{"compound": "isolated Co atom on substrate-free 1T-PtSe2 single layer with a cross-layer Se vacancy pair on nearest-neighbour top and bottom sites", "method": "r2SCAN+rVV10", "remark": "this method missed its lab check", "depth of the deepest binding site below the free-atom energy (positive if bound) [eV]": 4.57, "energy of the transition state for crossing the sheet, with the free atom as zero [eV]": -3.71, "energy relative to bulk Co at its deepest site [eV]": 0.32, "transition-state energy of through-layer migration, bulk cobalt as reference [eV]": 1.18, "most favourable site energy, adatom on the perfect sheet taken as zero [eV]": -2.26, "relative energy of the pass-through transition state (zero: adatom on pristine sheet) [eV]": -1.40}
{"compound": "one Ir atom on free-standing monolayer 1H-MoSe2 with one Mo vacancy", "method": "rev-vdW-DF2 on r2SCAN+rVV10 geometries", "remark": "the same calculation in r2SCAN+rVV10 missed its lab check", "depth of the deepest binding site below the free-atom energy (positive if bound) [eV]": 10.24, "energy of the transition state for crossing the sheet, with the free atom as zero [eV]": -5.87, "most favourable site energy, adatom on the perfect sheet taken as zero [eV]": -7.09, "relative energy of the pass-through transition state (zero: adatom on pristine sheet) [eV]": -2.71}